First-principles data

Compound; Case; Functional; Remark; C_Q (e²qQ/h) of ¹⁷O [MHz]; η (EFG)
amorphous InGaZnO4 of low density (5.24 g/cm³); "O atom (bonded to 2 In and 2 Zn; 3.39 Å from the defect) at interstitial H (charge +1; as a hydroxyl; nearest metals Ga at 2.5 Å, Ga at 2.6 Å, Zn at 2.6 Å, In at 2.7 Å and Ga at 2.9 Å)"; r²SCAN; "such values missed their lab check; a learned potential made the glass"; -1.46; 0.73